Simulation summary

[DFT-PBEsol] Sc₂PSe (space group Pmmn): volume = 18.9 Å³/atom
[PBEsol+D3(BJ)] C₅H₁₀CdN₄O₄S₂ (space group P2₁2₁2₁), 6 GPa: volume = 8.8 Å³/atom